First-principles data

Q: What does DFT-r2SCAN give for Sb substituting for Si in β-tin Si in I41/amd (1 in 48)?
A: The lattice constant a is 4.779 Å, the lattice constant c is 2.733 Å, the mean distance from the doped site to its 6 nearest neighbours is 2.796 Å and the change in volume per atom is 2.202 %.

Q: What does DFT-PBEsol give for rhombohedral Al2S3 in R-3c, no. 167?
A: The lattice constant a is 6.024 Å, the lattice constant c is 16.30 Å, the density is 2.919 g/cm³, the mean distance to the nearest neighbour is 2.371 Å and the mean distance from Al to its 6 nearest neighbours is 2.408 Å.
Experimentally, it has a density of 2.36 g/cm³ (γ).

Q: What does DFT-r2SCAN give for As_S (site 3 of 3) in monoclinic Lu4OS5 in C2, no. 5 (20% As)?
A: The lattice constant a is 11.48 Å, the lattice constant b is 6.527 Å, the lattice constant c is 6.770 Å, the mean distance from the doped site to its 4 nearest neighbours is 2.865 Å and the change in volume per atom is 2.649 %.

Q: What does DFT-PBE give for Zr_Hf in trigonal CrHf2N3 in P-3m1, no. 164 (25% Zr)?
A: The lattice constant a is 3.172 Å, the lattice constant c is 7.426 Å, the mean distance from the doped site to its 6 nearest neighbours is 2.283 Å and the change in volume per atom is 0.619 %.

Q: What does DFT-PBEsol give for a sheet of Sb4SeTe5?
A: The lattice constant a is 4.195 Å, the lattice constant b is 7.262 Å and the height between the outermost atoms is 7.348 Å.

Q: What does DFT-PBE give for N_O (4-fold site) in M'-O4TaY (1 in 16)?
A: The lattice constant a is 5.112 Å, the lattice constant b is 5.533 Å, the lattice constant c is 5.398 Å, the mean distance from the doped site to its nearest neighbour is 2.003 Å and the change in volume per atom is 0.487 %.

Q: What does r²SCAN+D3(BJ) give for I substituting for Se (site 2 of 3) in Pt2Se3Te in P3m1 (3.7% I)?
A: The lattice constant a is 3.832 Å, the lattice constant c is 10.30 Å, the mean distance from the doped site to its 3 nearest neighbours is 2.725 Å and the change in volume per atom is 1.050 %.

Q: What does DFT-PBE give for orthorhombic CrN3TiZr in Imm2, no. 44?
A: The lattice constant a is 3.076 Å, the lattice constant b is 4.398 Å, the lattice constant c is 9.158 Å, the density is 6.250 g/cm³, the mean distance to the nearest neighbour is 2.113 Å and the mean distance from Zr to its 6 nearest neighbours is 2.221 Å.

Task: estimate the DFT-PBEsol result for rhombohedral CuK5Sb2 in R-3m, no. 166 (under +1.2% of biaxial strain in the (0001) plane (on the ordered crystal's own axes)).
Answer: lattice constant a 5.961 Å and lattice constant c 27.80 Å

Task: estimate the DFT-PBEsol result for monoclinic GePt2Si in P2_1/m, no. 11.
Answer: lattice constant a 5.650 Å, lattice constant b 3.640 Å, lattice constant c 6.031 Å, density 13.14 g/cm³, mean distance to the nearest neighbour 2.439 Å and β of the conventional cell 90.32 °

Q: What does DFT-PBEsol give for B_C (site 3 of 7) in rhombohedral C7Si6Ti in R3m, no. 160 (4.76% B)?
A: The lattice constant a is 3.121 Å, the lattice constant c is 53.77 Å, the mean distance from the doped site to its 4 nearest neighbours is 1.996 Å and the change in volume per atom is 0.954 %.

Task: estimate the rev-vdW-DF2 result for monoclinic MnP2S6Sn in C2, no. 5.
Answer: lattice constant a 6.302 Å, lattice constant b 10.96 Å, lattice constant c 6.785 Å, density 3.178 g/cm³, mean distance to the nearest neighbour 2.191 Å and β of the conventional cell 107.5 °